Simulation summary

BIr2Zn2 (Amm2, No. 38); r2SCAN; density 14.03 g/cm³; signed distance to the hull of all other phases (positive above) 127 meV per atom; cohesive energy (E_coh) 4.86 eV per atom; D(E_F) 0.21 per eV per atom
CuSe2Y (P2/m, No. 10); r2SCAN; density 5.58 g/cm³; signed distance to the hull of all other phases (positive above) 7 meV per atom; cohesive energy (E_coh) 4.69 eV per atom [lab value: CuSe2Y (trigonal, P-3): density 5.57 g/cm³ (X-ray)]
Zr5Ni2 (Cmmm), no spin; r2SCAN; density 6.95 g/cm³; cohesive energy (E_coh) 5.57 eV per atom; D(E_F) 1.138 per eV per atom
BePt2 (I4/mcm, No. 140); PBE; signed distance to the hull of all other phases (positive above) 90 meV per atom
CInLu3 (Pm-3m, No. 221); r2SCAN; density 10.07 g/cm³; signed distance to the hull of all other phases (positive above) -196 meV per atom; cohesive energy (E_coh) 5.31 eV per atom; D(E_F) 0.07 per eV per atom
O8Te2Th5 (I4/mmm, No. 139); HSE06; calculated minimum direct band gap 1.67 eV
AuMg (B2) system at a degree of Mg richness of 0.95; PBE (five facets); {100} facet exposure percentage 15.3 %; work function spread 337 meV; surface stress (mean) 1.20 N/m
hexagonal GaInO3; evGW0; calculated bandgap 3.84 eV [lab value: GaInO3 (β-Ga2O3 type, C2/m): band gap 3.3 eV (approximate)]
BaPt2B2C (I4/mmm), (112) surface; r2SCAN; surface energy 0.66 J/m²
Al5In3Se16Zn4 (P-4, No. 81); r2SCAN+rVV10; density 4.75 g/cm³; signed distance to the hull of all other phases (positive above) 2 meV per atom; cohesive energy (E_coh) 3.62 eV per atom
PaSi (Cmcm), (111) surface; r2SCAN; vacuum work function 3.60 eV
Co3/Rh1/Ag2 trilayer on Ru (Ag2 on top); spin-polarised PBEsol; electron work function 4.80 eV; cap work of separation 5.34 J/m²
Ba in a 10 nm thick Ga19In17N36 layer; HSE06 multiphonon and radiative capture coefficients in Shockley-Read-Hall statistics; log₁₀ of the Shockley-Read-Hall (SRH) carrier lifetime -9.48 s
Al6Ca (Cmmm, No. 65); r2SCAN; ΔH_f -0.09 eV per atom
GeHf3O8 (I-42m, No. 121); r2SCAN; density 9.43 g/cm³; signed distance to the hull of all other phases (positive above) 12 meV per atom; cohesive energy (E_coh) 7.11 eV per atom
N2Si2Th (P-3m1, No. 164); r2SCAN; average volume per atom 16.7 Å³ per atom